crystal  symmetry  case  method  remark  volume change per Mg atom (from the pure host) [Å³]
W (tungsten)  Im-3m, No. 229  ordered substitutional alloy with Mg occupying 1/16 of the W sites, neutral W15Mg cell of symmetry Pm-3m  r2SCAN  good to about 1 Å³  0.2